DFT results

Q: What does r2SCAN+rVV10 give for the reaction Hf* + 4 F* + HBr(g) → Hf vacancy + HfF3Br(g) + HF(g) at a top Hf atom (originally bonded to already come out onto the surface, 6.3 Å from its site, and has 6 F) on fluorinated (-111)-oriented slab of monoclinic HfO<sub>2</sub> with 18.3 × 10¹⁴ fluorine atoms per cm² (rebuilt surface, 1.31 nm² simulation cell) (remark: this method missed its lab check on which materials etch; the surface has many rebuilt forms, and lower ones may exist; the surface is metastable, as it has a lower form)?
A: The overall reaction energy per removed atom is 3.03 eV.

Q: What does r2SCAN-D4//ωB97X-D3(BJ) give for the reactant complex of the gas-phase reaction Al(CH3CH(CH3)O)(CH3)2 + SiH3NHSiH3 → Al(CH3CH(CH3)O)(N(SiH3)2)(CH3) + CH4 (singlet; second reactant: a molecular model of an imide bridge; surface modeled: silicon nitride) (remark: not checked against measurements)?
A: The ΔH(298 K) relative to separated reactants is -79.6 kJ/mol.

Task: estimate the rev-vdW-DF2 result for CHCHCH adsorbed on Al-terminated θ-CuAl2(001).
Answer: q<sub>ads</sub> (Bader) -2.25 e, work function change upon adsorption at one adsorbate per 1.46 nm² -0.18 eV and top harmonic vibrational frequency of the adsorbed species 2969 cm⁻¹

Q: What does LAK give for Lu<sub>4</sub>B<sub>3</sub>C<sub>4</sub> [P-1, #2] (r2SCAN-optimized geometry with lattice parameters a < b < c)?
A: The average Fermi velocity is 6.51 ×10⁵ m/s.